Calculated properties

Calculations on RhCl₃/Rh(211) with r2SCAN+rVV10//rev-vdW-DF2 (remark: the same calculation in rev-vdW-DF2 missed its lab check; some starts fell apart, so it may be short-lived; the slab's lower magnetic state isn't used) yield an adsorption energy (negative if bound) of -6.70 eV and a formation energy (against Rh(s), HCl(g) and H2(g)) of -4.10 eV.

With r2SCAN+rVV10, we obtain for MgCp2 adsorbed on bare MgO(100) (molecularly adsorbed at 0.71 per nm²) (remark: not checked against measurements) an adsorption energy (negative if bound) of -0.58 eV.

With RPBE//rev-vdW-DF2, we obtain for Ir(acac)3 adsorbed on Ir(111) precovered with 23.6 B per nm² (1.61 nm² cell, acac: acetylacetonate) (remark: the same calculation in rev-vdW-DF2 missed its lab check on clean surfaces; the search may have missed a lower arrangement of the layer) an adsorption energy (negative if bound) of 0.04 eV and a change in adsorption energy from the clean surface (positive if weaker) of -1.49 eV.

With HSE06-D3//r2SCAN+rVV10, we obtain for HCl(ads) on bare β-phase Si₃N₄(0001) (molecularly adsorbed at 0.67 per nm²) (remark: not checked against measurements; the surface is metastable, as it has a lower form; at best metastable, as a reacted form is lower in r2SCAN+rVV10) an adsorption energy (negative if bound) of -0.79 eV.

Calculations on Cl adatom on OH/H-terminated AlN(10-10) (one OH per top Al, one H per top N) (areal density of adsorbates: 1.08 nm⁻²) with HSE06-D3//r2SCAN+rVV10 (remark: not checked against measurements; the surface is metastable, as it has a lower form) yield an adsorption energy (negative if bound) of -0.72 eV and an adsorption energy (against half a free Cl2 molecule) of 0.59 eV.

Calculations on ZrCl₄ adsorbate on a clean TiN(100) substrate (molecularly adsorbed at 0.86 per nm²) with RPA@PBEsol//r2SCAN+rVV10 (remark: not checked against measurements) yield an adsorption energy (negative if bound) of -3.52 eV.

Calculations on AsH₃ on the bare surface of amorphous InGaZnO₄ (molecularly adsorbed at 0.86 per nm²) with rev-vdW-DF2//r2SCAN+rVV10 (remark: not checked against measurements; one small patch, and a learned potential made the glass) yield an adsorption energy (negative if bound) of -0.83 eV.

Calculations on Hf(OtBu)4 adsorbed on hydroxylated anatase TiO2(001), with 4.7 terminal OH per nm² (coverage 0.39 per nm², intact) with RPBE-D3//r2SCAN+rVV10 (remark: not checked against measurements; the real surface's reconstruction is left out; at best metastable, as a reacted form is lower in r2SCAN+rVV10) yield an adsorption energy (negative if bound) of -1.44 eV.

With rev-vdW-DF2//r2SCAN+rVV10, we obtain for CoCp2 adsorbed on bare Si0.5Ge0.5(100), with buckled dimers (p(2×2)) (molecularly adsorbed at 0.82 per nm²) (remark: the same calculation in r2SCAN+rVV10 missed its lab check; partly dissociated, with a bond stretched by over 18%; one random arrangement of the alloy) an adsorption energy (negative if bound) of -1.58 eV.

With rev-vdW-DF2//r2SCAN+rVV10, we obtain for PCl₃ on Si(100)(2×1) with a single OH and a single H on each dimer, the OH groups aligned on one side of the row (molecularly adsorbed at 0.85 per nm²) (remark: not checked against measurements; at best metastable, as a reacted form is lower in r2SCAN+rVV10) an adsorption energy (negative if bound) of -0.44 eV.

Calculations on Mo(C6H6)2 adsorbed on amorphous SiO2 with 4.1 OH per nm² (coverage 0.69 per nm², intact) with ωB97M-V//r2SCAN+rVV10 (remark: the same calculation in r2SCAN+rVV10 missed its lab check; one small patch, and a learned potential made the glass; the surface is metastable, as it has a lower form) yield an adsorption energy (negative if bound) of -1.15 eV.

With ωB97M-V//r2SCAN+rVV10, we obtain for ClF₃ adsorbate on a bare m-ZrO₂(-111) slab (molecularly adsorbed at 0.75 per nm²) (remark: not checked against measurements; at best metastable, as a reacted form is lower in r2SCAN+rVV10) an adsorption energy (negative if bound) of -1.36 eV.

With rev-vdW-DF2, we obtain for H2 adsorbed on Ru(0001) precovered with 0.6 cymene per nm² (1.59 nm² cell, cymene: p-cymene) (remark: this method missed its lab check on clean surfaces) an adsorption energy (negative if bound) of -0.48 eV.

With vdW-DF2, we obtain for SiMe3(NMe2) adsorbed on bare θ-TaN(0001), ending in Ta (molecularly adsorbed at 1.12 per nm²) (remark: the same calculation in r2SCAN+rVV10 missed its lab check; the surface is metastable, as it has a lower form; at best metastable, as a reacted form is lower in r2SCAN+rVV10) an adsorption energy (negative if bound) of -0.54 eV.

With RPBE//rev-vdW-DF2, we obtain for Al(C₂H₅)₂F adsorbed on RhAl(110) exposing both Al and Rh atoms (remark: the same calculation in rev-vdW-DF2 missed its lab check) an adsorption energy (negative if bound) of -0.65 eV and a formation energy (against Al(s), CH4(g), HF(g) and H2(g)) of 1.29 eV.

With optB88-vdW//rev-vdW-DF2, we obtain for SiBr4 adsorbed on Si-terminated HfSi(210) (axes b < c < a) (remark: the same calculation in rev-vdW-DF2 missed its lab check) an adsorption energy (negative if bound) of -1.00 eV and a formation energy (against HBr(g), SiH4(g) and H2(g)) of -4.09 eV.

With RPBE//rev-vdW-DF2, we obtain for Al(CH₂CHCH₂)(CH₃)₂ adsorbed on CoAl(110) exposing both Al and Co atoms (remark: the same calculation in rev-vdW-DF2 missed its lab check; a bond is so stretched that an adsorbate may be little more than its pieces; some starts fell apart, so it may be short-lived) an adsorption energy (negative if bound) of -1.25 eV and a formation energy (against Al(s), CH4(g) and H2(g)) of 3.78 eV.

Calculations on SiH2(NHtBu)2 adsorbed on bare W(110) (molecularly adsorbed at 0.67 per nm²) with rev-vdW-DF2 (remark: the same calculation in r2SCAN+rVV10 missed its lab check) yield an adsorption energy (negative if bound) of -3.56 eV.

Calculations on adsorbed AsH₃ on a fluorinated monoclinic HfO₂ (-111) surface carrying 18.3 F atoms per nm² (molecularly adsorbed at 0.76 per nm²) with rev-vdW-DF2//r2SCAN+rVV10 (remark: not checked against measurements; the surface is metastable, as it has a lower form; a bond of the surface opens) yield an adsorption energy (negative if bound) of -0.38 eV.

With optB88-vdW//rev-vdW-DF2, we obtain for SiH₂F₂/Mo(111) (remark: the same calculation in rev-vdW-DF2 missed its lab check; some starts fell apart, so it may be short-lived) an adsorption energy (negative if bound) of -1.41 eV and a formation energy (against HF(g), SiH4(g) and H2(g)) of -3.99 eV.

Calculations on imidazole adsorbed on amorphous Al2O3 with 7.2 OH per nm² (coverage 0.90 per nm², intact) with rev-vdW-DF2//r2SCAN+rVV10 (remark: not checked against measurements; one small patch, and a learned potential made the glass; the surface is metastable, as it has a lower form) yield an adsorption energy (negative if bound) of -1.45 eV.

Calculations on RuO4 adsorbed on bare InP(110) (coverage 0.68 per nm², intact) with HSE06-D3//r2SCAN+rVV10 (remark: the same calculation in r2SCAN+rVV10 missed its lab check; partly dissociated, with a bond stretched by over 18%; at best metastable, as a reacted form is lower in r2SCAN+rVV10) yield an adsorption energy (negative if bound) of -3.66 eV.

With rev-vdW-DF2//r2SCAN+rVV10, we obtain for SiH₄* on bixbyite Y₂O₃(111) fluorinated to 9.3 F per nm² (molecularly adsorbed at 0.52 per nm²) (remark: not checked against measurements; one of several forms of this termination) an adsorption energy (negative if bound) of -0.16 eV.

Calculations on cyclo[CH₂CH₂CH₂CH₂CH₂CH₂CH₂CH₂] on Si-terminated PtSi(011) (axes b < a < c) with optB88-vdW//rev-vdW-DF2 (remark: the same calculation in rev-vdW-DF2 missed its lab check) yield an adsorption energy (negative if bound) of -0.74 eV and a formation energy (against CH4(g) and H2(g)) of 4.73 eV.